Calculated properties

Within DFT-PBEsol, copper cadmium tin selenide in Fmm2, No. 42 is found to have an energy relative to the I-4 order of -3.223 meV/atom. MgZn2HgSe4 in Aem2 was studied in r²SCAN+D4 (remark: doubtful: it includes the strain energy of another functional's geometry), where its energy relative to the I-4 order equals 0.381 meV/atom. Within hybrid DFT (HSE06), LiAgScAlSe4 in Aem2 is found to have an energy relative to the I-4 order of 56.97 meV/atom. LiAgIn2Se4 in Aem2, No. 39 was studied in DFT (r2SCAN), where its energy relative to the I-4 order equals 40.48 meV/atom. Within MS-PBEl, MgAl2Se4 in Ama2, No. 40 (remark: doubtful: it includes the strain energy of another functional's geometry) is found to have an energy relative to the I-4 order of 39.69 meV/atom. AgCuZnSnSe4 in P1, No. 1 was studied in vdW-DF3-opt1 (remark: doubtful: it includes the strain energy of another functional's geometry), where its energy relative to the I-4 order equals -3.659 meV/atom. Ag2ZnCl4 in Aem2, No. 39 was studied in CAM-B3LYP (remark: doubtful: it includes the strain energy of another functional's geometry), where its energy relative to the I-4 order equals 35.92 meV/atom. Cu2InBSe4 in Ama2, No. 40 was studied in DFT (r2SCAN), where its energy relative to the I-4 order equals 39.25 meV/atom. Li2ZnGeS4 in Ama2, No. 40 was studied in BEEF-vdW (remark: doubtful: it includes the strain energy of another functional's geometry), where its energy relative to the I-4 order equals 10.95 meV/atom. CdHgZn2S4 in Fmm2 was studied in N12, where its energy relative to the I-4 order equals 10.75 meV/atom. Within hybrid DFT (HSE06), CuHg2GaS4 in Fmm2, No. 42 (remark: doubtful: it includes the strain energy of another functional's geometry) is found to have an energy relative to the I-4 order of 12.78 meV/atom. MgZnSn2As4 in Ama2 was studied in WC (remark: doubtful: it includes the strain energy of another functional's geometry), where its energy relative to the I-4 order equals 27.96 meV/atom.